Computed values

W(110) (clean surface), tetrakis(dimethylamido)hafnium adsorbed on a full inhibitor layer of benzoic acid (bound by PhCOOH → C7H5O2* + ½ H2; 2.0 per nm²), less one molecule per cell,, simulation cell cross-section 1.48 nm²
functional: transition-state theory on r²SCAN+rVV10
remark: not checked against measurements; with estimated vibrations
Ea(molecular desorption, 250 °C) in the Arrhenius rate law: 2.37 eV
log10 of the frequency factor for molecular desorption in s⁻¹ at 250 °C: 23.7
base-10 logarithm of the rate constant for desorption of the intact molecule in s⁻¹ at 150 °C: -4.6
base-10 logarithm of the rate constant for desorption of the intact molecule in s⁻¹ at 250 °C: 0.8
base-10 logarithm of the rate constant for desorption of the intact molecule in s⁻¹ at 350 °C: 4.5

bare amorphous HfO2, HfCl4 adsorbed on a full inhibitor layer of aniline (bound by aniline → C6H6N* + H*; 1.7 per nm²), 1.19 nm² cell
functional: transition-state theory on ωB97M-V//r²SCAN+rVV10
remark: not checked against measurements; one patch of a glass that a learned potential made; with estimated vibrations
Ea(molecular desorption, 250 °C) in the Arrhenius rate law: 2.64 eV
base-10 logarithm of the rate constant for desorption of the intact molecule in s⁻¹ at 150 °C: -14.3
base-10 logarithm of the rate constant for desorption of the intact molecule in s⁻¹ at 250 °C: -8.3
base-10 logarithm of the rate constant for desorption of the intact molecule in s⁻¹ at 350 °C: -4.2

bare Ru(10-10), RuO4 adsorbed, 0.92 nm² cell
functional: transition-state theory on optB88-vdW//r²SCAN+rVV10
remark: not checked against measurements; a bond of the adsorbed molecule is much longer than in the gas; its electronic state is in doubt; r2SCAN+rVV10's magnetism here may be an artefact
Ea(molecular desorption, 250 °C) in the Arrhenius rate law: 7.06 eV
base-10 logarithm of the rate constant for desorption of the intact molecule in s⁻¹ at 150 °C: -66.2
base-10 logarithm of the rate constant for desorption of the intact molecule in s⁻¹ at 250 °C: -50.1
base-10 logarithm of the rate constant for desorption of the intact molecule in s⁻¹ at 350 °C: -39.2
base-10 logarithm of the rate constant for desorption of the intact molecule in s⁻¹ at 450 °C: -31.4

amorphous SiO2 with 4.1 OH/nm², bis(1-dimethylamino-2-propoxo)copper adsorbed, simulation cell cross-section 1.45 nm²
functional: transition-state theory on r²SCAN+rVV10
remark: not checked against measurements; one patch of a glass that a learned potential made; the slab has a lower form
Ea(molecular desorption, 250 °C) in the Arrhenius rate law: 2.01 eV
log10 of the frequency factor for molecular desorption in s⁻¹ at 250 °C: 20.0
base-10 logarithm of the rate constant for desorption of the intact molecule in s⁻¹ at 150 °C: -3.9
base-10 logarithm of the rate constant for desorption of the intact molecule in s⁻¹ at 250 °C: 0.7
base-10 logarithm of the rate constant for desorption of the intact molecule in s⁻¹ at 350 °C: 3.8
base-10 logarithm of the rate constant for desorption of the intact molecule in s⁻¹ at 450 °C: 6.0